Simulation summary

| Formula | Symmetry | System | Functional | Calculated largest spacing between adjacent energy levels near the Fermi level [eV] | Calculated gap between the highest occupied and lowest unoccupied levels [eV] |
|---|---|---|---|---|---|
| SiC4 | R3m | N substituting for C (site 8 of 8), 1 in 32 | HSE06+D3(BJ) | 0.522 | 0.000 |